| Crystal | System | Theory | Remark | N<sub>contacts</sub>/A for N(film)–Ni(electrode) [per nm²] | Length of the shortest contact between nitrogen in the film and nickel in the electrode [Å] | Average N(film)–Ni(electrode) contact distance [Å] | N<sub>contacts</sub>/A for Al(film)–O(electrode) [per nm²] | Length of the shortest contact between aluminum in the film and oxygen in the electrode [Å] | Average Al(film)–O(electrode) contact distance [Å] |
|---|---|---|---|---|---|---|---|---|---|
| shorted MIM capacitor with a wurtzite AlN(0001) layer and LaNiO<sub>3</sub>(001) electrodes (NiO<sub>2</sub> termination) | 8 cation planes thick, cubic perovskite LaNiO3 strained to fit the film, single domain, at the interface that the polarization points away from | r2SCAN+rVV10 | not checked against measurements; an electrode reconstructed; an interface reacted | 12.0 | 1.75 | 1.86 | 24.0 | 1.78 | 1.83 |